Simulation summary

compound & space group & system & method & remark & result \\
\hline
low-k organosilicate glass (SiCOH) with a 1:3 CH3:Si ratio (Si$_{30}$C$_{10}$O$_{55}$H$_{30}$ supercell) & - & one NH3 molecule & rev-vdW-DF2 on r2SCAN+rVV10 geometries & not checked against measurements; the glass is a bond-switching model; in some cells what the saddle joins is unconfirmed, or a lower path may be missing, or the top is approximate, as no saddle converged & median permeation barrier over 5 cells (highest point on the lowest-barrier path through the glass, relative to the free gas) 0.36 eV; migration barrier from the lowest-energy site to the highest saddle point on the most favorable path through the glass, median across 5 simulation cells 0.80 eV \\
sapphire (aluminum(III) oxide) & - & substitutional nitrogen impurity at the oxygen site, lowest-energy structure taken separately for each charge & DD-r2SCAN & the supercell may bias an open shell's anisotropy; not checked against measurements & minimum principal component of the elastic dipole tensor for q = 0 (positive = expansive) -0.1 eV; second-largest principal component of the elastic dipole tensor for charge state 0 (positive if the defect expands the lattice) 5.5 eV; largest principal value of the elastic dipole tensor in charge state 0 (positive for lattice expansion) 7.0 eV \\
rock salt ZnO with uncompensated vacancies on 4.17% of the O sites & - & fully relaxed Zn$_{48}$O$_{46}$ supercell & DFT (LDA) & the same calculation in r2SCAN+rVV10 missed its lab check & energy relative to the wurtzite phase 239.6 meV per formula unit \\
isolated neutral S–Ti diatomic system & - & head-on impact, CM-frame energies, lowest electronic state obtained & scalar-relativistic CCSD(T) & not checked against measurements & minimum internuclear distance at a collision energy of 1 eV 1.586 angstrom; minimum internuclear distance at a collision energy of 3 eV 1.528 angstrom; minimum internuclear distance at a collision energy of 10 eV 1.392 angstrom; minimum internuclear distance at a collision energy of 30 eV 1.191 angstrom; minimum internuclear distance at a collision energy of 100 eV 0.928 angstrom; minimum internuclear distance at a collision energy of 300 eV 0.700 angstrom \\
titanium disilicide & Cmcm, No. 63 & off-stoichiometric, +0.2 at.% Si & PBEsol + transition-state theory with r2SCAN vibrations & the same calculation in r2SCAN missed its lab check on diffusion in compounds; leaves out a mechanism that could be faster; a lower path may exist & -d ln D/d(1/k$_{BT}$) at 300 °C, D being the net-transport (not tracer) diffusivity of Si along b 3.28 eV; log₁₀ of the b-axis Si diffusivity for net mass transport (not the tracer diffusivity) in cm²/s at 100 °C -43.5; log₁₀ of the b-axis Si diffusivity for net mass transport (not the tracer diffusivity) in cm²/s at 300 °C -28.1; log₁₀ of the b-axis Si diffusivity for net mass transport (not the tracer diffusivity) in cm²/s at 400 °C -23.8 \\
amorphous SiO$_2$ surface at a coverage of 4.1 OH per nm² & - & O atom (in a molecule with no bond to the surface; bonded to C and Si; accepting an H bond from O) of intact adsorbed SiMe3(OMe), θ = 0.69 nm⁻² & HSE06 ΔSCF on r2SCAN+rVV10 geometries & not checked against measurements; one small patch, and a learned potential made the glass; the surface is metastable, as it has a lower form & core-level O 1s binding-energy shift (relative to O bonded to C and Si in gaseous SiMe3(OMe)) 0.10 eV \\
Xe + Xe system (two neutral atoms in free space) & - & lowest state found, V(r)/(Z_1Z_2e²/4πε_0r) & scalar-relativistic r2SCAN & this method missed its lab check on noble gases' repulsion below 80 eV & V(r)/[Z₁Z₂e²/(4πε₀r)] at a separation of 0.8 Å 0.0157; V(r)/[Z₁Z₂e²/(4πε₀r)] at a separation of 0.9 Å 0.0116; V(r)/[Z₁Z₂e²/(4πε₀r)] at a separation of 1 Å 0.00855; V(r)/[Z₁Z₂e²/(4πε₀r)] at a separation of 1.1 Å 0.00647; V(r)/[Z₁Z₂e²/(4πε₀r)] at a separation of 1.2 Å 0.00501; V(r)/[Z₁Z₂e²/(4πε₀r)] at a separation of 1.3 Å 0.00393 \\
SiH$_2$(CH$_3$)(SiH$_2$OH) + H$_2$O → SiH$_3$(CH$_3$) + SiH$_2$(OH)$_2$ (in water) & - & 1 M undissociated species in pure water, implicit solvent only & DLPNO-CCSD(T)/CBS//B3LYP-D4 plus ωB97M-V/SMD solvation & checked against only a few measurements & ΔG of reaction (25 °C) -117.5 kJ/mol \\
amorphous ZrO2 between Pt(111) electrodes & - & model's 17 Zr atoms bonded to seven O in the amorphous ZrO2 in a stack & PBEsol on r2SCAN geometries & atoms' shifts narrowly missed their lab check; one small model of the interface; the shift's zero is unsure by a few tenths of an eV & mean initial-state ΔE$_B$(Zr 3d) relative to the mean E$_B$ at 3–5.5 Å from the metal in amorphous ZrO$_2$ -0.13 eV; minimum initial-state Zr 3d binding energy minus the mean value in the amorphous ZrO$_2$ layer 3–5.5 Å from the metal -0.52 eV; highest Zr 3d binding energy shift without final-state screening, with zero at the mean line in amorphous ZrO$_2$ at a distance of 3 to 5.5 Å from the metal 0.52 eV \\
isolated neutral Sc–Cs diatomic system & - & most stable electronic state found, E = 0 for the dissociated atoms & scalar-relativistic MP2 & not checked against measurements & interatomic potential energy U(r) at r = 1.5 Å 32.20 eV; interatomic potential energy U(r) at r = 1.6 Å 23.08 eV; interatomic potential energy U(r) at r = 1.8 Å 11.77 eV; interatomic potential energy U(r) at r = 2 Å 6.016 eV; interatomic potential energy U(r) at r = 2.2 Å 3.163 eV; interatomic potential energy U(r) at r = 2.4 Å 1.829 eV \\
an adlayer of CH3CH(CH2)CH3 on Al-terminated θ-CuAl2(001) & - & 1.46 nm² cell & rev-vdW-DF2 & the surface itself rearranges & adsorbate Bader charge, averaged over the adlayer, at 5.5 adsorbates/nm² -0.69 e \\
hafnium(IV) oxide & P4$_2$/nmc, No. 137 & substitutional magnesium impurity at the hafnium site & DFT-HSE06 & the host's gap may be too narrow & transition level ε(0/2+) measured from the VBM 0.99 eV; transition level ε(0/2+) measured down from the CBM 5.32 eV; transition level ε(2−/0) measured from the VBM 1.58 eV; transition level ε(2−/0) measured down from the CBM 4.73 eV \\